cubic cobalt ruthenium silicide (CoRu3Si4) (Im-3m), (100) slab by r2SCAN → surface energy per unit area 1.5 J/m^2
orthorhombic intermetallic SrRuIn4 (101) surface (Pmma) by r2SCAN → surface energy per unit area 0.9 J/m^2
monoclinic yttrium rhodium selenide (Y6RhSe5) (C2/m), (11-1) slab by r2SCAN → surface energy per unit area 0.8 J/m^2
orthorhombic indium tin iodide (InSn2I5) (Cmcm), (010) slab by r2SCAN → surface energy per unit area 0.1 J/m^2
Fe3Al8 (C2/c), (10-1) surface by r2SCAN → surface energy per unit area 1.6 J/m^2
tetragonal barium bismuth telluride (Ba4Bi2Te) (I-42d), (310) slab by r2SCAN+rVV10 (remark: may be polar) → surface energy per unit area 0.7 J/m^2
Cs2PbTe2 (P-1), (011) surface by r2SCAN → surface energy per unit area 0.1 J/m^2
orthorhombic MoGeSi (101) surface (Pnma) by r2SCAN → surface energy per unit area 2.0 J/m^2
2H-silicon (0001) surface by r2SCAN → surface energy per unit area 1.8 J/m^2 [experiment: Si (Fd-3m): surface energy 1.23 J/m² ({111} implied)]
tetragonal intermetallic CoPt2Al2 (105) surface (I4/mmm), spin-restricted by PBEsol → surface energy per unit area 1.9 J/m^2
trigonal intermetallic Li2Rh3Sn (11-20) surface (P-3m1) by r2SCAN+rVV10 → surface energy per unit area 1.8 J/m^2
La4O5Te (P-3m1), (01-13) surface by r2SCAN → surface energy per unit area 0.7 J/m^2